Computed values

We ran DFT-PBEsol on HfSiO4 (Cmmm, no. 65) and found that its average electron effective mass is 0.53 mₑ.

We ran DFT-PBEsol on V2NbTaN4 (Pmm2, no. 25) ((001) in-plane biaxial strain of +2%) and found that its a-axis lattice constant is 2.905 Å, its lattice constant b is 5.608 Å, its c lattice constant is 4.847 Å, its mass per unit volume is 9.079 g/cm^3, its average nearest-neighbor distance ⟨dNN⟩ is 2.138 Å and its distance from nitrogen to the closest atom in its first coordination shell is 2.127 Å.

We ran rev-vdW-DF2 on HgRu3C (Pm-3m, no. 221) (under uniaxial strain of -2% in the [110] direction) (remark: doubtful) and found that its magnetic moment per atom is 0.00 μB per atom.

When Ti3WSi2Ge2 (Pmm2, no. 25) is calculated with PET-OMAD-S (machine-learned potential), the shear modulus (VRH average) is 66.68 GPa, the VRH-averaged elastic modulus E is 173.9 GPa, the Voigt-Reuss-Hill Poisson ratio ν_VRH is 0.304, the polycrystalline longitudinal sound velocity is 5.683 km/s, the shear sound speed (polycrystalline) is 3.014 km/s and the θD^el is 407.1 K.

When SnFe3 (Fm-3m, no. 225) is calculated with DFT-PBEsol, the average DOS within approximately ±0.2 eV of the Fermi level is 0.882 states/eV per atom, the mean magnitude of the group velocity on the Fermi surface is 3.323 10⁵ m/s, the DOS spin polarization near EF is -42.35 % and the maximum atom-resolved spin moment is 2.589 Bohr magnetons. Experimentally, SnFe3 (D0_19, P63/mmc) has an ordered moment of 2.27 μB (for Fe, 77 K).

We ran GW (G0W0 from PBE) on AlPO4 (I-4, no. 82) ((001) in-plane biaxial strain of -2%) and found that its computed VBM–CBM gap is 9.15 eV. When unstrained AlPO4 (phase not stated) is measured, the optical gap is 8.1 eV.

We ran GFN1-xTB (tight binding) on Ge7C (P3m1, no. 156) and found that its average DOS within approximately ±0.4 eV of the Fermi level is 0.155 states/eV per atom.

We ran DFT-PBE on LuYH6O6 (P-6, no. 174) and found that its V/N is 8.7 Å3/atom.

We ran DFT (LDA) on SbAlO3 (P4mm, no. 99) and found that its hole conductivity effective mass (directional harmonic mean) is 0.435 mₑ.

We ran DFT-PBE on SnSc3Ge (Pm-3m, no. 221) and found that its Voigt-Reuss-Hill Poisson ratio ν_VRH is 0.251, its polycrystalline longitudinal sound velocity is 5.207 km/s, its shear sound speed (polycrystalline) is 3.002 km/s and its θD^el is 337.7 K.

We ran revTPSS on PdCoFe2 (P4/mmm, no. 123) (constrained to the Fe2CoNi lattice) and found that its computed VBM–CBM gap is 0.00 eV.

We ran PET-OMat-S (machine-learned potential) on HfZrNi2Al2 (Amm2) (+2% biaxial strain in the (001) plane) and found that its V/N is 16.2 Å3/atom.

When GeSb2Se4 (R-3m) is calculated with rVV10 (remark: doubtful), the average DOS within approximately ±0.2 eV of the Fermi level is 0.223 states/eV per atom.

When Bi2In2Pd3Co3 (Pmm2, no. 25) is calculated with DFT-PBEsol, the average DOS within approximately ±0.2 eV of the Fermi level is 0.766 states/eV per atom, the DOS spin polarization near EF is -27.62 % and the maximum atom-resolved spin moment is 1.334 Bohr magnetons.

When NaCl-type CaTe (under uniaxial strain of +2% in the [001] direction) is calculated with DFT (r2SCAN), the computed smallest valence-to-conduction band gap at the same k-point is 3.026 eV.

We ran AM05 on MgIn (P4/mmm) (-1% biaxial strain in the (110) plane) and found that its computed VBM–CBM gap is 0.00 eV.